Task: estimate the r2SCAN result for an O atom (bonded to 3 In and 1 Zn; 4.00 Å from the defect) at an O vacancy holding one H (charge +1; as H on metal; the missing O was bonded to 2 In and 1 Ga; nearest metals Ga at 1.7 Å, In at 2.0 Å, In at 2.4 Å, Ga at 3.3 Å and Zn at 3.8 Å) in low-density a-InGaZnO$_4$ (ρ = 4.75 g/cm³) (remark: such values missed their lab check; a learned potential made the glass).
Answer: oxygen-17 quadrupolar coupling C_Q 0.68 MHz and asymmetry parameter of the nuclear quadrupole interaction 0.57

Task: estimate the HSE06-D3(BJ)//r2SCAN+rVV10 result for PCl3 adsorbed on SiOCH, modeled as methylated amorphous SiO$_2$ with 2.8 Si-CH$_3$ and 1.4 OH per nm² (slab cell with a surface area of 1.45 nm²) (remark: not checked against measurements; one patch of a glass that a learned potential made; the slab may have a lower form).
Answer: adsorption energy for molecular (undissociated) adsorption, negative if favorable -0.65 eV

Q: What does r2SCAN+rVV10 give for the reaction Hf(MeCp)2Me(OMe) → C14H19HfO* + H* (by C-H scission; Hf(MeCp)2Me(OMe) = methoxo(methyl)bis(methylcyclopentadienyl)hafnium) at a full inhibitor layer of trimethoxy(propyl)silane (bound by Si(nPr)(OMe)3 → SiC6H15O3* + ½ H2; 1.9 per nm²) on bare Ru(0001) (1.57 nm² cell)?
A: The Bader charge of the reacting C atom at the transition state is -0.08 e and the Bader charge of the reacting H atom at the transition state is -0.16 e.

Task: estimate the r2SCAN on r2SCAN+rVV10 geometries result for an m-HfO$_2$ (111) slab in vacuum (P21/c, 2 cation layers) (unpassivated) (remark: not checked against measurements).
Answer: γ$_{surf}$ (mean of both faces) 1.46 J/m^2, total energy relative to the bulk m-phase (P21/c) 1104.1 meV per cation and abs(E$_{vac}$(top face) − E$_{vac}$(bottom face)) 0.00 eV

Task: estimate the r2SCAN+rVV10 result for the etch step (*Ge)(*Si)(*SiF)SiF + F2(g) → (*Ge)(*SiF)SiF2 + *SiF (F2 breaking the Si-Si back bond; Ge in place of one of the site's Si neighbours) on Si(100)-(2×1):F with one F per dimer atom (1.18 nm² slab model) (remark: its k-points omit Γ, so the gap may be too wide).
Answer: highest occupied orbital energy of the initial slab on the absolute vacuum scale -6.74 eV, lowest unoccupied level of the slab relative to the vacuum level before reaction -5.31 eV, vacuum-aligned highest occupied level of the product slab, free of gaseous products -6.87 eV and vacuum-referenced energy of the slab's lowest unoccupied state after reaction and desorption of any volatile product -5.25 eV

Task: estimate the transition-state theory on r2SCAN+rVV10 result for the reaction O-H* + WF6 → O-WF5* + HF at a full inhibitor layer of bis(dimethylamino)dimethylsilane (bound by SiMe2(NMe2)2 + H* → SiC4H12N* + C2H7N; 1.8 per nm²) on amorphous Al$_2$O$_3$ film surface with an areal OH density of 7.2/nm² (1.11 nm² supercell, gas pressure 10 Pa) (remark: not checked against measurements; from a constrained structure, not a true saddle; one patch of a glass that a learned potential made; the slab has a lower form; the top may be a constrained point on the way into the layer; with estimated vibrations).
Answer: log10 of the first-order pre-exponential factor for reaction of the adsorbed species in s⁻¹ at 400 °C 12.2 and log10 of the rate constant from the adsorbed state in s⁻¹ at 400 °C 8.6